{"formula": "Lu₇Ta₈SbO₃₂", "sg": "No. 5", "xc": "r²SCAN", "shear modulus [GPa]": 71, "Young's modulus [GPa]": 182}
{"formula": "Ag2CdGeSe4", "sg": "I-4", "xc": "r²SCAN", "formation energy [eV per atom]": -0.38}
{"formula": "Ba₄Sn₁₁OsO₁₆", "sg": "No. 1", "case": "(001) face", "xc": "r²SCAN", "remark": "may be polar", "surface energy [J/m²]": 0.40}
{"formula": "pyrochlore Lu₂V₂O₇", "xc": "HSE", "calculated least direct gap [eV]": 2.41, "density [g/cm³]": 7.74, "energy above competing phases [meV/atom]": 41}
{"formula": "Fe3SnGe2", "sg": "P6/mmm", "xc": "r²SCAN", "energy of the cheapest swap of two unlike atoms [eV]": 0.22}
{"formula": "Pt₄Cu₃Sb", "sg": "No. 139", "case": "(001) face", "xc": "r²SCAN", "surface energy [J/m²]": 1.11}
{"formula": "spinel CdIn2O4", "sg": "Fd-3m", "case": "(100) surface", "xc": "PET-MAD, on structures that it relaxed and DFT didn't", "remark": "on (100), O next to Cd and In, H to O", "energy of H2O's fragments side by side by a learned potential, which relaxed the structures [eV]": -1.39}
{"formula": "Ca5FeSi6O18", "sg": "P-1", "xc": "r²SCAN", "bulk modulus [GPa]": 106}